PBEsol+D3(BJ) gives a (10-11)-oriented surface of Au3Sb2 (P-3m1) (9.5 Å film) (remark: doubtful: it includes the strain energy of another functional's geometry) a surface energy of 1.0 J/m2.
HSE06 predicts that a (001)-oriented surface of BaIn3Bi2 (C2/m) (7.9 Å film) (remark: doubtful: it includes the strain energy of another functional's geometry) has a surface energy of 0.3 J/m2.
PBEsol gives the (10-10) surface of MnSe (P63mc) (3.6 Å film) (remark: not the ground state) an electron affinity of 4.0 eV.
r2SCAN predicts that a (100)-oriented surface of RhCu2In (I-4m2) (7.8 Å film) has a mean distance to the nearest neighbour of 2.598 Å, a distance between the film's outermost nuclei of 6.300 Å and a shortest distance between two atoms of 2.554 Å.
optB88-vdW gives a neutral niobium-on-rhodium antisite defect in NbRhSi (Pnma) (24-atom cell, from the pure elements) (remark: doubtful: it includes the strain energy of another functional's geometry) a formation energy of 2.1 eV.
r2SCAN predicts that platinum incorporated on the tin sublattice in stannite copper cadmium tin sulfide (I-42m) (1 in 5) has a lattice constant a of 5.516 Å, a lattice constant c of 10.99 Å, a mean distance from the doped site to its 4 nearest neighbours of 2.332 Å and a change in volume per atom of -1.421 %.
r2SCAN+rVV10 gives strontium incorporated on the lanthanum sublattice (20-fold site) in LaCo4B (P6/mmm) (1 in 6) a density of states within about 0.4 eV of the Fermi level of 0.808 states/eV per atom, a spin polarisation near the Fermi level of -54.69 %, a net spin moment of the cell of 25.54 μB and a largest spin moment on one atom of 1.957 μB.
HSE06 gives BaCaY4O8 (F-43m) a volume of 17 Å³/atom.
PET-MAD-S 1.6 (machine-learned potential) predicts that Rb2TeBrCl3I2 (Cm) has a formation energy of -1.3 eV/atom.
HSE06 gives tetragonal silver tantalate a computed band gap of 3.2 eV.
HSE06 predicts that Fe substituting for Rh (11-fold site) in NbRh5Si (P4/mmm) (1 in 20) (remark: doubtful: it includes the strain energy of another functional's geometry) has a substitution energy of 0.7 eV.
HISS gives a (10-10)-oriented surface of Sc3Pd2In3 (P-62m) (12.8 Å film) (remark: doubtful: it includes the strain energy of another functional's geometry) a surface energy of 1.6 J/m2.
optB88-vdW gives a neutral phosphorus vacancy (next to 1 Pd and 3 Si) in PdSi2P3 (Imm2) (30-atom cell) (remark: doubtful: the average over energy may be far from the value at the Fermi level itself, and can even change the other way) a density of states within about 0.4 eV of the Fermi level of 0.235 states/eV per atom.
r2SCAN+SOC gives LaRuIn4 (Pmma) a density of states within about 0.4 eV of the Fermi level of 0.436 states/eV per atom.
r2SCAN predicts that LaTiNO2 (I212121) has a lattice constant a of 5.615 Å, a lattice constant b of 5.631 Å and a lattice constant c of 7.784 Å.
PBEsol gives Sc4MgCdS8 (F-43m) (remark: doubtful) a mean electronic relative permittivity of 7.092 and a long-wavelength refractive index (mean over directions) of 2.663.
MACE-MPA-0 (machine-learned potential) predicts that a neutral tellurium vacancy (site 2 of 4) in Cd4ZnSeTe4 (Cm) (30-atom cell, from the pure elements) has a formation energy of 2.5 eV.
r2SCAN+D3(BJ)+SOC gives arsenic incorporated on the selenium sublattice in tetradymite-type Sb2SeTe2 (1 in 13) (remark: doubtful: it includes the strain energy of another functional's geometry) a substitution energy of 1.0 eV.
PBE0 gives Al8PAs5Sb2 (Cm) a computed widest gap near the Fermi level of 1.817 eV and a computed gap between filled and empty levels of 1.817 eV.
N12 gives RhCo5Ni (R3m) a density of states within about 0.2 eV of the Fermi level of 1.307 states/eV per atom, a spin polarisation near the Fermi level of -49.97 % and a largest spin moment on one atom of 1.654 μB.
r2SCAN predicts that the (100) surface of D022 VPd3 (I4/mmm) (5.7 Å film) (remark: not the ground state; doubtful) has a work function of 4.6 eV.
PET-MAD-S 1.6 (machine-learned potential) predicts that a (100)-oriented surface of LaPdSb2 (P4/nmm) (6.7 Å film) has a surface energy of 0.9 J/m2.
r2SCAN predicts that Zr5TiN6 (P-3m1) has a density of states within about 0.4 eV of the Fermi level of 0.331 states/eV per atom.
r2SCAN predicts that tin incorporated on the indium sublattice in Y6RuIn2 (P31m) (1 in 6) has a lattice constant a of 8.515 Å, a lattice constant c of 3.990 Å, a mean distance from the doped site to its 9 nearest neighbours of 3.233 Å and a change in volume per atom of -0.069 %.
BLYP gives Ba6NiCu (P-31c) a computed band gap of 0.0 eV.
PBEsol gives a (100) film of TaNb8 (about 10 Å thick, with V for the outermost Nb) a density of states within about 0.2 eV of the Fermi level of 1.195 states/eV per atom.
PBEsol predicts that Ag2CuSbSe4 (I-42m) has an elastic constant C33 of 75.44 GPa, an elastic constant C44 of 21.05 GPa, a Poisson's ratio (Hill average) of 0.392, a longitudinal speed of sound in a polycrystal of 3.619 km/s, a transverse speed of sound in a polycrystal of 1.525 km/s and an elastic Debye temperature of 175.6 K.
PBEsol predicts that a (101)-oriented surface of Ti2VGe2 (P4/mbm) (10.8 Å film) has a work function of 4.1 eV.
PBEsol+DMFT predicts that antimony incorporated on the sulfur sublattice (next to 1 Cr, 2 Ga and 1 Mg) in MgCrGaS4 (Imma) (1 in 16) has a largest lasting moment of a d shell in the paramagnet of 3.268 μB and a largest instantaneous moment of a d shell of 3.472 μB.
HISS predicts that a sheet of NpSeO5 (P21/m) (1 layer) has an ionization potential of 8.7 eV.
sX-LDA gives BaSeAs2O8 (C2/m) an electron effective mass of 0.63 m_e.
PBEsol predicts that a (010)-oriented surface of BaGaSnSb3 (P2_1/m) (9.0 Å film) has an electron affinity of 4.0 eV.